Q: What does HISS give for the (100) surface of Mg2Cd3S3Se2 in Imm2 (4.2 Å film)?
A: The ionisation energy is 6.67 eV.

Task: estimate the HISS+SOC result for the (10-11) surface of hexagonal La2O3 in P-3m1 (5.9 Å film).
Answer: ionisation energy 4.11 eV

Q: What does DFT-PBEsol give for BaPdO₃(100) in C2/m (14.6 Å thick)?
A: The ionisation energy is 3.85 eV.

Task: estimate the DFT-HSE06 result for antifluorite Li₂O(110) (8.1 Å thick).
Answer: ionisation energy 5.84 eV